Calculated properties

| Crystal | Symmetry | Case | Functional | Remark | Result |
|---|---|---|---|---|---|
| NbAlCo4 | F-43m | - | hybrid DFT (HSE06) | doubtful | incompressibility 120 GPa |
| Hg2Mg2SSe3 | #156 | biaxially strained by -3% in the (10-10) plane | DFT-PBEsol | - | softest optical mode frequency at q = 0 (negative if unstable) 16.02 cm^-1 |
| BiTi2 | #139 | biaxially strained by +1% in the (100) plane | PET-OMat-S (machine-learned potential) | without LO-TO splitting | maximum zone-center phonon frequency (no LO-TO splitting) 250 cm^-1 |
| Pd2ZrCeSb2 | #164 | - | DFT-PBEsol | not the ground state | formation energy -0.87 eV per atom |